First-principles data

Formula, Symmetry, Theory, Result
GaMgBr₃, "Pnma, No. 62", r²SCAN, ρ 3.85 g/cm3; energy above the lowest-energy combination of other phases 57 meV atom⁻¹; cohesive energy 2.94 eV/atom
(001)-oriented Pd₃Cs₂Te₄ surface, "Fmmm, No. 69", r²SCAN+rVV10, valence band maximum below the vacuum level 3.51 eV